Ba2RuHgO6 [Fm-3m]; MACE-MPA-0 (machine-learned potential); heat of formation: -1.66 eV per atom
HfSi2 [P6222], on the lattice of TiSi2; HSE06; calculated band gap: 0.00 eV [expt.: unstrained HfSi2 (Cmcm): band gap = 0 eV (metallic, no gap)]
AsGaO₃ [P4mm]; MS2; directional harmonic mean hole mass ⟨1/mh*⟩⁻¹: 0.978 m₀
CaSiCl₆ [Fm3̄m]; PBEsol; heat of formation: -1.46 eV per atom